[r²SCAN with half a core hole] low-density amorphous InGaZnO₄ (5.24 g/cm³), O atom (neighbours Zn at 1.83 Å (which has 3 O), Zn at 1.86 Å (4 O), Zn at 1.91 Å (4 O); 2.89 Å from the defect) at an O vacancy (charge +2; the missing O was bonded to 1 In, 1 Ga and 1 Zn; nearest metals Zn at 2.2 Å, Ga at 3.0 Å, Zn at 3.4 Å, In at 3.4 Å and Zn at 3.4 Å) (remark: such values missed their lab check; a learned potential made the glass; the structure isn't a minimum in HSE06; includes a lasting rearrangement of the glass): shift of the onset of the O K-edge absorption (relative to the same atom without the defect) = -1.15 eV, shift of the centroid of the O K-edge absorption (relative to the same atom without the defect) = -0.16 eV